Calculated properties

compound; case; functional; isotropic ¹⁷O HFCC [MHz]; anisotropic ¹⁷O hyperfine coupling constant b (A∥ = a + 2b) [MHz]; ¹⁷O quadrupolar coupling constant C_Q [MHz]; asymmetry parameter η; net unpaired spin inside the atomic Voronoi polyhedron [electrons]; PAW-sphere s spin population of the atom [electrons]
α-quartz O2Si; native O interstitial next to an As-for-Si substitution (O(i)–As(Si)), charge 0, spin 1/2, about C1 symmetry, nucleus: O with 1 Si at 1.61 Å and 1 As at 1.75 Å, 2.4 Å from the atom with the most spin; HSE06; -4.99; -6.69; -7.58; 0.24; 0.030; 0.001